DFT results

## Cu3Al intermetallic in P63/mmc
PET-OMAD-S (machine-learned potential) results
formation enthalpy: -0.20 eV/atom
measured: Cu3Al (phase not stated): formation enthalpy = -16.8 kcal/mol (298 K)

## LiAlS2 (lithium aluminum disulfide) in R-3m
B1WC results
remark: without LO-TO splitting
highest optical phonon frequency at Γ: 619 cm^-1

## HgZnSSe in P63mc
LMBJ results
theoretical minimum direct energy gap: 1.449 eV

## Ga2 In1 Se1 Te2 in Cm, -1.5% equibiaxial strain in (001)
HSE06+D3(BJ) results
theoretical E_gap: 1.65 eV

## vanadium ruthenium tantalum oxide VRuTaO6 in P42nm
DFT (PBEsol) results
largest atomic spin magnetic moment: 0.154 μB

## ScZrRhCu intermetallic in F-43m, +1.5% equibiaxial strain in (001)
vdW-DF3-opt2 results
average DOS within approximately ±0.2 eV of the Fermi level: 0.765 states/eV per atom
average vF: 3.820 10⁵ m/s
E(ε) − E(0): 2.963 meV/atom
mean biaxial stress (tension positive): 2.042 GPa

## Sc2FeRuIn2 intermetallic in Amm2, uniaxially strained by +3.6% along [100]
SOGGA results
min. optical phonon freq. at Γ (imag. as negative): 106.7 cm^-1

## Al2Co intermetallic in P4/mmm
HSE06 hybrid DFT results
polycrystalline transverse sound velocity: 4.160 km/s
Debye temperature (elastic): 566.1 K